Computed values

Calculations on the (001) surface of CsAu2F7 in C2/c (6.3 Å slab) with hybrid DFT (HSE06) yield a theoretical band gap of 4.33 eV.
With PBE0, we obtain for strontium hafnium oxide in R-3 a theoretical widest gap near the Fermi level of 6.975 eV and a theoretical gap between filled and empty levels of 6.975 eV. Experiment gives SrHfO3 (cubic perovskite, Pm-3m) a band gap of 6.1 eV.
With hybrid DFT (HSE06), we obtain for the (100) surface of Ti6CoCu in I4/mmm (6.3 Å slab) a density of states within about 0.2 eV of the Fermi level of 0.750 states/eV per atom.
Calculations on the (101) surface of FeCoPd4 in P4/mmm (10.5 Å slab) with DFT (r2SCAN) yield a surface energy of 1.85 J/m².